Calculated properties

1. WSSe bilayer at 50% of the way from AbA BcB to AbA CaC stacking, upper layer S-W-Se and lower layer Se-W-S (bottom to top), P = 4 GPa along the layer normal, ABC notation starting at the bottom, uppercase for anion sites: optB86b-vdW (remark: not checked against measurements; sensitive to the choice of valence shells) ΔH relative to AbA BcB 39.32 meV per unit cell, vertical separation between the closest atomic planes of neighboring layers 2.798 Å